Fe2Mn2V2GeSi4 (Ibam, orthorhombic)
functional: r2SCAN meta-GGA
calculated bandgap energy: 0.00 eV

ScAgS2 (I41md, tetragonal)
functional: HSE06 hybrid DFT
calculated bandgap energy: 1.52 eV

Sm2NiGeRu2O12 (P312)
functional: HSE06 hybrid DFT
remark: 4f levels left out
calculated bandgap energy: 2.32 eV

AgKI2 (P-421m, tetragonal)
functional: r2SCAN+rVV10
calculated bandgap energy: 2.38 eV

MoTeSe (Cm)
functional: G0W0 with spin-orbit coupling
calculated bandgap energy: 1.13 eV

Cr2Mg2S5 (P2/m, monoclinic)
functional: r2SCAN+rVV10
calculated bandgap energy: 1.04 eV

Ag2Se (C2/m, monoclinic), no spin
functional: HSE06 hybrid DFT
calculated bandgap energy: 2.11 eV
observed: Ag2Se (β): band gap = 0.07 eV

RuCuO5 (Cmcm, orthorhombic)
functional: r2SCAN+rVV10
calculated bandgap energy: 0.27 eV

BeY2O4 (Fddd, orthorhombic)
functional: HSE06 hybrid DFT
calculated bandgap energy: 5.11 eV

BaSiAs2S6 (P21, monoclinic), no spin
functional: r2SCAN meta-GGA
calculated bandgap energy: 2.18 eV

BeSiN2 (Pmc21, orthorhombic)
functional: r2SCAN meta-GGA
calculated bandgap energy: 4.91 eV

GaSrS3 (C2, monoclinic)
functional: r2SCAN meta-GGA
calculated bandgap energy: 1.78 eV

LaAs (Cmcm)
functional: r2SCAN meta-GGA
calculated bandgap energy: 0.00 eV

MoVKO6 (Cm, monoclinic)
functional: HSE06 hybrid DFT
calculated bandgap energy: 4.18 eV

Na2Se2O7 (C2/c, monoclinic)
functional: GW (G0W0@r2SCAN)
calculated bandgap energy: 7.18 eV

SnRhRuFe (F-43m, cubic)
functional: r2SCAN meta-GGA
calculated bandgap energy: 0.00 eV